DFT results

Ba3Mg3AsP2H3 [No. 146] / BLYP / volume: 23.4 Å³/atom
Ga6PAs4Sb [No. 25] / GGA-PBEsol (remark: doubtful: the gap is so narrow that the bands may be inverted) / hole mass (harmonic mean over directions): 0.065 m_e
Ti2Si [No. 189] / HSE / calculated band gap: 0.00 eV
Pb4SeTe3 [P4/mmm] / r²SCAN / lowest optical phonon at the zone centre (negative if imaginary): -53.38 cm⁻¹
aluminium antimonide, +2.4% biaxial strain in the (110) plane, other dimensions held / GGA-PBEsol / calculated smallest direct gap: 0.966 eV [expt.: unstrained AlSb (F-43m): smallest direct gap = 2.27 eV (300 K)]
α-NaFeO2-type SrHfN2 [R-3m], -2% biaxial strain in the (0001) plane / TASK / calculated band gap: 1.07 eV
2H-gallium monosulfide / r²SCAN+rVV10 / calculated smallest direct gap: 2.197 eV [expt.: smallest direct gap = 2.8 eV (298 K, approximate one-photon absorption edge)]
NaSr2AcTe2Se2 [No. 10], +2% uniaxial strain along [010] / PET-OMat-S (machine-learned potential) / energy relative to the unstrained cell: 2.319 meV/atom / uniaxial stress, positive in tension: 1.076 GPa
Al3GaC2O2 [No. 42] / HISS / calculated smallest direct gap: 2.912 eV
Mg2Al2S3Te2 [No. 164] / rev-vdW-DF2 (remark: without LO-TO splitting) / highest zone-center phonon: 548 cm-1
CdZn2SSe2 [No. 8] / r²SCAN / hole mass (harmonic mean over directions): 0.328 m_e
Sr6AuN [C2/m] / r²SCAN+D3(BJ) / formation energy: -0.43 eV/atom
Pt3TeS5 [No. 8], +3% uniaxial strain along [010] / vdW-DF-C09 / volume: 19.1 Å³/atom
PdAg5 [Cmmm], +0.8% biaxial strain in the (100) plane / EAM (force field) / volume: 16.7 Å³/atom
NiCu [No. 166] / DFT-LDA / density of states within about 0.2 eV of the Fermi level: 1.104 states/eV per atom / mean Fermi velocity: 2.714 10⁵ m/s / spin polarisation near the Fermi level: -63.33 % / largest spin moment on one atom: 0.429 μB
Ir2AlGa [No. 225], on the lattice of Ir2ZnGa / GGA-PBEsol / electron-phonon coupling constant λ: 0.164 / electrons' mean free path at 300 K: 34.87 nm